Simulation summary

DFT (r2SCAN) run on CdMg2O2S2Zn (Pm, No. 6) (remark: doubtful: it includes the strain energy of another functional's geometry) finished: ΔH_mix relative to Mg2CdZnO4 (Pm) and Mg2CdZnS4 (Pm) = 51.61 meV atom⁻¹